Computed values

formula, case, method, remark, thermochemical onset at 0 K [eV]
the gas-phase dissociative electron attachment e⁻ + MoCl4(NMe2) → MoCl4⁻ + NMe2, -, PBE0-D3(BJ)//ωB97X-D3(BJ), not checked against measurements, -0.98
gas-phase ion-pair formation e⁻ + SnMe2Cl2 → SnMeCl2⁻ + CH3⁺ + e⁻, -, ωB97M-V//ωB97X-D3(BJ), not checked against measurements, 9.52
gas-phase dissociative ionization e⁻ + InMe → In + CH3⁺ + 2 e⁻, -, PBE0-D3(BJ)//ωB97X-D3(BJ), not checked against measurements, 12.13
the gas-phase dissociative electron attachment e⁻ + GeMe2Cl2 → GeMe2Cl⁻ + Cl, -, r2SCAN-D4//ωB97X-D3(BJ), not checked against measurements, 2.30
the gas-phase dissociative ionization e⁻ + ZnEt2(py) → ZnEt(py) + C2H5⁺ + 2 e⁻, py: pyridine, B2GP-PLYP-D3(BJ)//ωB97X-D3(BJ), not checked against measurements, 10.85
the gas-phase dissociative electron attachment e⁻ + Fe(CO)4(NH3) → Fe(CO)3(NH3)⁻ + CO, -, PBE0-D3(BJ)//ωB97X-D3(BJ), not checked against measurements; the double hybrid and the other functionals disagree, 0.48
CHI⁻ formation by electron attachment to gas-phase CHClI with loss of a neutral chlorine atom, -, CCSD(T)//ωB97X-D3(BJ), not checked against measurements, 1.92
"dissociative electron ionisation of an isolated TeO(OH) molecule into TeO⁺, neutral OH and 2 outgoing electrons", -, B2GP-PLYP-D3(BJ)//ωB97X-D3(BJ), not checked against measurements, 11.80
gas-phase dissociative electron attachment e⁻ + GeCl3(dmae) → GeCl2(dmae)⁻ (rearranged) + Cl, dmae: 2-dimethylaminoethoxo, r2SCAN-D4//ωB97X-D3(BJ), not checked against measurements, 0.57
gas-phase dissociative ionization e⁻ + IrCp(CO)(NCMe) → IrCp(NCMe) + CO⁺ + 2 e⁻, NCMe: acetonitrile, r2SCAN-D4//ωB97X-D3(BJ), not checked against measurements, 16.83
gas-phase dissociative ionization e⁻ + AlBr3(thf) → AlBr2(thf)⁺ + Br + 2 e⁻, thf: tetrahydrofuran, PBE0-D3(BJ)//ωB97X-D3(BJ), not checked against measurements, 10.19
EI fragmentation of gaseous Ga(OSiH3) to Ga⁺ (Ga(OSiH3) + e⁻ → Ga⁺ + SiH3O + 2e⁻), -, ωB97M-V//ωB97X-D3(BJ), not checked against measurements, 10.90
gas-phase dissociative ionization e⁻ + Ga(allyl)2 → Ga(allyl)⁺ + allyl + 2 e⁻, -, ωB97M-V//ωB97X-D3(BJ), not checked against measurements, 7.80
the gas-phase dissociative ionization e⁻ + AlCl2(NEtMe) → AlCl(NEtMe) + Cl⁺ + 2 e⁻, -, B2GP-PLYP-D3(BJ)//ωB97X-D3(BJ), not checked against measurements, 17.94
gas-phase electron-impact dissociative ionization e + AlFBr2 → AlFBr⁺ + Br + 2e, -, CCSD(T)//ωB97X-D3(BJ), not checked against measurements, 12.25
gas-phase dissociative ionization e⁻ + Zn(iPr)2 → Zn(iPr)⁺ + iPr + 2 e⁻, -, B2GP-PLYP-D3(BJ)//ωB97X-D3(BJ), not checked against measurements, 9.17
gas-phase dissociative ionization e⁻ + SiMe → Si + CH3⁺ + 2 e⁻, -, r2SCAN-D4//ωB97X-D3(BJ), not checked against measurements, 12.98
ionizing collision of an electron with a free ICN molecule producing CI + N⁺ + 2e, parent molecule: cyanogen iodide, B2GP-PLYP-D3(BJ)//ωB97X-D3(BJ), this method's mean absolute error is over its lab check's limit, 22.82
gas-phase dissociative ionization e⁻ + SiF3(OSiMe3) → SiF3 + OSiMe3⁺ (rearranged) + 2 e⁻, -, ωB97M-V//ωB97X-D3(BJ), not checked against measurements, 12.25
gas-phase dissociative ionization e⁻ + CF3C≡CF → CF3 + C2F⁺ + 2 e⁻, parent molecule: tetrafluoropropyne, B2GP-PLYP-D3(BJ)//ωB97X-D3(BJ), this method's mean absolute error is over its lab check's limit, 16.59
the gas-phase dissociative electron attachment e⁻ + H3PO3 → HOPHO2 + H⁻, parent molecule: phosphonic acid, B2GP-PLYP-D3(BJ)//ωB97X-D3(BJ), not checked against measurements, 4.33
GeH2(OH)⁻ formation by electron attachment to gas-phase GeH3(OH) with loss of a neutral hydrogen atom, -, ωB97M-V//ωB97X-D3(BJ), not checked against measurements, 1.76
the gas-phase dissociative electron attachment e⁻ + BMe(NMe2)2 → B(NMe2)2⁻ + CH3, -, ωB97M-V//ωB97X-D3(BJ), not checked against measurements, 4.38
gas-phase ion-pair production with cation rearrangement (e⁻ + Co(O)H2 → CoH2⁺ + O⁻ + e⁻), -, ωB97M-V//ωB97X-D3(BJ), "not checked against measurements; unsure, as CCSD(T) disagrees; the double hybrid and the other functionals disagree; a species has a lower, rearranged form; the neutral has a lower form", 8.54